{"compound": "PbSe", "system": "two-dimensional (2D) nanosheet", "method": "LDA", "valence band maximum below the vacuum level [eV]": 4.52}